Simulation summary

| compound | symmetry | system | functional | remark | result |
|---|---|---|---|---|---|
| Ti<sub>2</sub>Mo<sub>2</sub>CN<sub>3</sub> | P3m1, No. 156 | -0.5% [0001] uniaxial strain | DFT-PBE | doubtful | density of states within about 0.2 eV of the Fermi level 0.544 states/eV per atom; spin polarisation near the Fermi level -20.47 %; largest spin moment on one atom 0.337 μB |
| WReS<sub>4</sub> | - | two-dimensional crystal, strained +1% along both in-plane axes | DFT-PBE | - | work function 4.29 eV |
| Ca<sub>3</sub>Hf<sub>3</sub>Si<sub>2</sub>C<sub>2</sub> | P-4m2, No. 115 | - | DFT-r2SCAN | - | formation energy -0.27 eV/atom |
| AgCuCoSn | F-43m, No. 216 | at 10 GPa | DFT-PBEsol | - | density of states within about 0.2 eV of the Fermi level 0.662 states/eV per atom; mean Fermi velocity 4.860 10⁵ m/s |
| NbWHf2O8 | Pm | on the lattice of NbWTi2O8 | DFT-PBEsol | - | density of states within about 0.4 eV of the Fermi level 0.281 states/eV per atom |
| Ti3Pt3Ge2Si | P3m1 | +1% biaxial strain in the (0001) plane, other dimensions held | GLLB-SC | - | theoretical smallest direct gap 1.894 eV |
| LiZrPt2 | Fm-3m | at 6 GPa | DFT-PBE | - | density of states within about 0.2 eV of the Fermi level 0.464 states/eV per atom; mean Fermi velocity 7.590 10⁵ m/s |
| Sn<sub>2</sub>GeSi | R3m, No. 160 | - | rSCAN | - | volume 28.2 Å³/atom |